{"compound": "12.5% Ce-substituted polar orthorhombic HfO2 (Pca21) with layer-by-layer dopant filling of adjacent cation planes normal to a", "system": "relaxed lattice, Hf28Ce4O64 simulation cell", "method": "PBEsol", "mean static permittivity (at fixed strain)": 25.0, "static permittivity along the long axis a (at fixed strain)": 21.9, "static permittivity along b (at fixed strain)": 27.0, "static permittivity along the polar axis c (at fixed strain)": 26.0}
{"compound": "oP10-CrB4", "system": "structure optimized with r2SCAN, axes chosen so that b > a > c", "method": "LAK", "product ρλ of resistivity and mean free path (constant mean free path, along a) [×10⁻¹⁶ Ω m²]": 30.9, "product ρλ of resistivity and mean free path (constant mean free path, along b) [×10⁻¹⁶ Ω m²]": 38.1, "product ρλ of resistivity and mean free path (constant mean free path, along c) [×10⁻¹⁶ Ω m²]": 112, "product ρλ of resistivity and mean free path (constant mean free path, from the conductivity's mean over directions) [×10⁻¹⁶ Ω m²]": 44.4}
{"compound": "low-density amorphous InGaZnO4 (4.75 g/cm³)", "system": "Ga atom (bonded to 4 O; 3.97 Å from the defect) at an O vacancy holding one H (charge +1; as H on metal; the missing O was bonded to 1 Ga and 2 Zn; nearest metals Ga at 1.8 Å, Zn at 2.1 Å, Zn at 2.8 Å, In at 3.1 Å and Ga at 3.7 Å)", "method": "HSE06 on r²SCAN geometries", "remark": "such values missed their lab check; a learned potential made the glass", "quadrupole coupling C_Q of ⁷¹Ga [MHz]": 35.3}
{"compound": "amorphous In-Ga-Zn-O (In:Ga:Zn = 2:1:2)", "system": "O atom (bonded to 3 In and 1 Zn at 1.95 to 2.64 Å), quenched structure 4, no defects", "method": "r²SCAN with semicore states", "remark": "such values missed their lab check; a learned potential made the glass", "quadrupole coupling C_Q of ¹⁷O [MHz]": 2.73}
{"compound": "amorphous Si2N2O surface terminated with 1.7 NH2, 3.4 OH and 3.4 NH groups per nm²", "system": "tetrakis(dimethylamido)hafnium adsorbed, lateral cell area: 1.18 nm²", "method": "transition-state theory on HSE06-D3(BJ)//r²SCAN+rVV10", "remark": "not checked against measurements; crowded by its periodic images; one patch of a glass that a learned potential made; the adsorbed molecule has a nearly broken bond; the slab has a lower form", "Arrhenius activation energy of molecular desorption (250 °C) [eV]": 1.36, "log10 of the rate constant of molecular desorption in s⁻¹ (150 °C)": 8.2, "log10 of the rate constant of molecular desorption in s⁻¹ (250 °C)": 11.3}
{"compound": "aqueous [Si(C4H4O5)(OH)3]⁻", "system": "trigonal bipyramidal, singlet, ligand bound by 1 alcohol O and 1 carboxyl O, protonated at carboxyl O; ligand, in any protonation state: L-malate", "method": "ωB97M-V/SMD//B3LYP-D4 with no outer waters", "intrinsic atomic orbital charge on Si [e]": 1.87, "intrinsic atomic orbital charge on the L-malate ligand [e]": -1.24, "mean intrinsic atomic orbital charge per hydroxide ligand [e]": -0.54, "intrinsic atomic orbital charge on the most positive H [e]": 0.429}
{"compound": "hexagonal Hf5Si3", "space_group": "P63/mcm", "method": "rev-vdW-DF2", "volume [Å³/atom]": 18}
{"compound": "amorphous SiO2 dried to 1.4 free OH per nm², with strained Si atoms exposed", "system": "MoCl5 adsorbed on a full inhibitor layer of aniline (bound by aniline → C6H6N* + H*; 1.4 per nm²), less one molecule per cell,, lateral cell area: 1.45 nm²", "method": "transition-state theory on r²SCAN+rVV10", "remark": "not checked against measurements; one patch of a glass that a learned potential made; the slab has a lower form; with estimated vibrations", "Arrhenius activation energy of molecular desorption (400 °C) [eV]": 0.87, "log10 of the prefactor of molecular desorption in s⁻¹ (400 °C)": 17.3, "log10 of the rate constant of molecular desorption in s⁻¹ (250 °C)": 8.9, "log10 of the rate constant of molecular desorption in s⁻¹ (400 °C)": 10.8, "log10 of the rate constant of molecular desorption in s⁻¹ (550 °C)": 11.9}
{"compound": "CHCHCHCCHCO* dissociation to CCHCHCCHCO* + H* at the (111) surface of iridium", "method": "harmonic transition-state theory on r²SCAN+rVV10//rev-vdW-DF2", "remark": "the same calculation in rev-vdW-DF2 missed its lab check on barriers", "log10 of the forward rate constant in s⁻¹ (200 °C)": 8.3, "log10 of the forward rate constant in s⁻¹ (300 °C)": 9.3, "log10 of the forward rate constant in s⁻¹ (400 °C)": 10.0, "log10 of the backward rate constant in s⁻¹ (300 °C, per site at unit coverages)": 8.5}
{"compound": "B2 RuAl", "system": "Au_Al center", "method": "PBEsol", "remark": "not checked against measurements", "relaxation volume [Å³]": 4.7, "slope of the formation energy with tensile biaxial strain in the (001) plane [meV/%]": -67, "slope of the formation energy with tensile strain under uniaxial stress along [100] [meV/%]": -23}
{"compound": "the gas-phase dissociative ionization e⁻ + SBr2 → SBr + Br⁺ + 2 e⁻", "method": "ωB97M-V//ωB97X-D3(BJ)", "remark": "not checked against measurements", "thermochemical threshold energy at 0 K [eV]": 13.73}
{"compound": "hexagonal SiC", "space_group": "P63mc", "system": "C_i at the C-terminated core of the 90° Shockley partial of a basal-plane dislocation, 4H polytype, Burgers vector 1/3⟨1-100⟩, line along ⟨11-20⟩, glide plane (0001), core structure: glide set, with the double-period reconstruction, one defect per 12.3 Å of line", "method": "dielectric-dependent r²SCAN hybrid on r²SCAN geometries", "remark": "the same calculation in r2SCAN missed its lab check in Si", "binding energy to the dislocation (positive if they attract, charge 0) [eV]": 5.47}
{"compound": "binding of C2H6O7P2²⁻ to [Ga(H2O)6]³⁺ in water to give [Ga(C2H6O7P2)(H2O)4]⁺ and 2 H2O", "system": "ligand, in any protonation state: 1-hydroxyethane-1,1-diphosphonate", "method": "PBE0-D3(BJ)/SMD//B3LYP-D4 with no outer waters", "remark": "the same calculation in ωB97M-V/SMD missed its lab check; the method's mean absolute error on like measurements is 8.8 log units", "log10 of the binding constant at 25 °C": 26.0}
{"compound": "calcium-doped Hf0.5Zr0.5O2, antipolar orthorhombic phase (Pbca), 3.12% of cation sites doped, 1.56% of oxygen sites vacant as compensation", "system": "film constrained in plane to the (111) net of the polar phase, biaxially strained by -2%, own lowest-energy orientation, alloy modeled by one Zr16Hf15CaO63 SQS", "method": "HSE06 on r²SCAN+rVV10 geometries", "remark": "not checked against measurements", "energy relative to the polar Pca21 film [meV per formula unit]": -16.3}
{"compound": "the gas-phase dissociative electron attachment e⁻ + GeH3(iPr) → GeH2(iPr)⁻ + H", "method": "CCSD(T)//ωB97X-D3(BJ)", "remark": "not checked against measurements", "thermochemical threshold energy at 0 K [eV]": 2.08}
{"compound": "cubic TiC (311)", "space_group": "Fm-3m", "system": "Ti atom 1.66 Å below the topmost atom on the C-terminated face of a relaxed 15.7 Å thick (1×1) slab, opposite face Ti-terminated, cleaved between planes 0.65 Å apart", "method": "r²SCAN", "remark": "may depend on the slab's thickness; r2SCAN probably overstates the clean faces' magnetism", "outward displacement from the bulk site [Å]": -0.07, "lateral displacement from the bulk site [Å]": 0.00, "Bader charge [e]": 1.67, "shortest Ti-C distance [Å]": 2.081, "atomic magnetic moment [μB]": 0.00}
{"compound": "loss of one O atom from adsorbed MoO2 to the surface, forming MoO* and O*, on Si-terminated MoSi2(112) in the tetragonal phase", "method": "rev-vdW-DF2", "remark": "this method puts whole depositions too far uphill", "reaction energy (each species adsorbed separately) [eV]": 0.28}
{"compound": "gaseous HI", "system": "name: hydrogen iodide", "method": "r²SCAN-D4//ωB97X-D3(BJ)", "remark": "this method's mean absolute error is over its lab check's limit", "vertical ionization energy [eV]": 10.27}
{"compound": "Li–Ga pair (neutral atoms, isolated)", "system": "state: lowest found, energy reference: free atoms", "method": "scalar-relativistic r²SCAN", "remark": "not checked against measurements", "interaction energy (0.7 Å apart) [eV]": 75.43, "interaction energy (0.8 Å apart) [eV]": 46.35, "interaction energy (0.9 Å apart) [eV]": 29.61, "interaction energy (1 Å apart) [eV]": 19.65, "interaction energy (1.1 Å apart) [eV]": 13.43, "interaction energy (1.2 Å apart) [eV]": 9.328}
{"compound": "gas-phase ligand-exchange reaction IrF6 + BCl3 → IrClF5 + BCl2F", "method": "r²SCAN-D4//ωB97X-D3(BJ)", "remark": "not checked against measurements; strong spin-orbit coupling is left out", "transition-state enthalpy at 298 K (relative to the separated reactants, quartet path, step 1 of 2) [kJ/mol]": 85.8}
{"compound": "Mo(CH2CHCH2)(CO) adsorbed on the Mo(321) surface", "method": "r²SCAN+rVV10//rev-vdW-DF2", "remark": "the same calculation in rev-vdW-DF2 missed its lab check", "formation energy (against Mo(s), CH4(g), H2O(g) and H2(g)) [eV]": 1.87}
{"compound": "aqueous reaction in which water, with the help of ethane-1,2-diamine, splits the Si–O bond of Si(CH3)(OH)2–OSiH3 (a cluster model of a low-dielectric-constant organosilicate)", "system": "extra explicit waters: 3, etchant: 1 M, mechanism: associative", "method": "ωB97M-V/SMD//B3LYP-D4", "remark": "this method missed its lab check; the change with temperature is unreliable", "Gibbs energy barrier at 80 °C (largest rise from the reactants or any minimum reached first) [kJ/mol]": 72.4, "log10 of the Eyring rate per bond in s⁻¹ (80 °C, 1 mol/L of etchant)": 2.2}
{"compound": "a 6-atom Cu cluster on hydroxylated monoclinic HfO2(-111), with 2.3 terminal OH and 2.3 bridging OH per nm²", "system": "unreacted with the surface", "method": "r²SCAN+rVV10", "remark": "this method missed its lab check", "energy of the heaped or upright form less the flat-lying form [eV]": 0.03}
{"compound": "zinc-blende SiGe", "space_group": "F-43m", "system": "vacancy of Si, an ordered alloy, charge -1, spin 3/2, about Td symmetry, nucleus: Si with 4 Ge at 2.40 to 2.41 Å, 6.17 Å from the atom with the most spin, mean of 12 alike", "method": "HSE06", "remark": "the isotropic part lacks core polarization", "principal ²⁹Si hyperfine value (smallest in size) [MHz]": -2.67, "principal ²⁹Si hyperfine value (middle in size) [MHz]": -2.76, "principal ²⁹Si hyperfine value (largest in size) [MHz]": -4.90}
{"compound": "amorphous In-Ga-Zn oxide (In:Ga:Zn = 10:1:1)", "system": "metal with a share of the trapped electrons at interstitial H (charge -1; with two electrons trapped on metals)", "method": "LAK on r²SCAN geometries", "remark": "such values missed their lab check, which had only other elements; a learned potential made the glass; most sites may ionize in a larger cell; some sites aren't minima in HSE06; most sites include a lasting rearrangement of the glass; most sites are probably less stable than at charge +1", "size of the quadrupole coupling C_Q of ¹¹⁵In (mean over 23 sites where that is In) [MHz]": 233, "size of the quadrupole coupling C_Q of ¹¹⁵In (lowest of 23 sites where that is In) [MHz]": 107, "size of the quadrupole coupling C_Q of ¹¹⁵In (highest of 23 sites where that is In) [MHz]": 392, "scatter (1σ) of the size of the quadrupole coupling C_Q of ¹¹⁵In (over 23 sites where that is In) [MHz]": 82, "size of the quadrupole coupling C_Q of ¹¹⁵In (mean over the 7 sites where it's bonded to 3 O) [MHz]": 259, "size of the quadrupole coupling C_Q of ¹¹⁵In (mean over the 14 sites where it's bonded to 4 O) [MHz]": 226}
{"compound": "one H2O molecule on free-standing pristine monolayer InSe", "method": "RPBE-D3(0) on r²SCAN+rVV10 geometries", "remark": "r2SCAN+rVV10 missed its lab check on the few such cases measured; bonds of the sheet break open; an electronic state is unsure; partly strain, at r2SCAN+rVV10's lattice constant", "barrier from its well within the opening to the highest point of its way through [eV]": 0.84}
{"compound": "gas-phase DEA reaction SiH3(OCH2CF3) + e⁻ → SiH2(OCH2CF3)⁻ + H", "method": "PBE0-D3(BJ)//ωB97X-D3(BJ)", "remark": "not checked against measurements", "thermochemical threshold energy at 0 K [eV]": 2.04}
{"compound": "aqueous [Ni(C3H5NO2S)(H2O)3]", "system": "octahedral, triplet, ligand bound by 1 amine N, 1 carboxyl O and 1 thiol S; ligand, in any protonation state: L-cysteinate", "method": "B3LYP-D4/C-PCM with no outer waters", "highest harmonic wavenumber [cm-1]": 3828}
{"compound": "substitutional Ti on Al sites at the Σ3 (111)[1-10] STGB in CsCl-structured NiAl", "system": "GB solute coverage = 3.52 atoms nm⁻²", "method": "LAK + Landauer transport", "remark": "the same calculation in r2SCAN missed its lab check on pure metals' clean boundaries; may not be converged", "specific resistance added to the clean boundary's [fΩ m²]": 0.215, "specific resistance [fΩ m²]": 0.932, "mean electron reflection probability [%]": 50.2, "Landauer conductance per area [×10¹⁵ S/m²]": 0.5378}
{"compound": "wurtzite GaN with Zn on 16.7% of the cation sites and Hf on 16.7% of the cation sites", "system": "stress-free, one quasi-random Ga32Zn8Hf8N48 cell", "method": "HSE06", "remark": "not checked against measurements", "lattice constant a [Å]": 3.271, "lattice constant c [Å]": 5.222}
{"compound": "HfO2:Sm (Pca2₁, 18.8% cation-site substitution, 4.69% of O sites vacant for charge balance)", "system": "fully relaxed, single Hf26Sm6O61 SQS", "method": "r²SCAN", "remark": "not checked against measurements; the polar phase is strongly distorted", "mean optical permittivity": 4.57}
{"compound": "short-circuited Ag/PbTiO3/Ag heterostructure (tetragonal P4mm film, all layers (001)-oriented)", "system": "17 cation planes thick, ending in TiO2, fcc Ag strained to fit the film, abrupt single-domain model, planes counted from the interface that the polarization points away from", "method": "r²SCAN+rVV10", "remark": "not checked against measurements; the electrode is strained by up to 5.0%", "density of states at the Fermi level in cation plane 1 [per eV per cation]": 0.026, "density of states at the Fermi level in cation plane 2 [per eV per cation]": 0.0034, "density of states at the Fermi level in cation plane 3 [per eV per cation]": 0.0029, "density of states at the Fermi level in cation plane 4 [per eV per cation]": 0.00012, "density of states at the Fermi level in cation plane 5 [per eV per cation]": 0.00010, "density of states at the Fermi level in cation plane 6 [per eV per cation]": 1.9e-05}